Calculated properties

Q: What does r²SCAN+SOC give for YVN2 (space group R-3m)?
A: The V/N is 11.1 Å3/atom.

Task: estimate the r²SCAN result for CaCdAsH (space group P6_3mc) (+1.5% [11-20] uniaxial strain) (remark: without LO-TO splitting).
Answer: highest optical phonon frequency at Γ 1357 1/cm